Simulation summary

a free-standing (111) film of 5 cation layers cut from polar orthorhombic (Pca21) ZrO2, polar axis c, with 1 × (3 O replaced by 2 N) on each face per 46 Å² cell by one-shot HSE06 on r2SCAN+rVV10 orbitals and geometries (remark: not checked against measurements; the k-mesh can miss a band edge) => ionization potential of the positively poled surface 5.55 eV, EA (positive polar face) 1.65 eV, electron affinity (negative polarization face) 2.71 eV, calculated electronic band gap (counting any surface states) 3.9 eV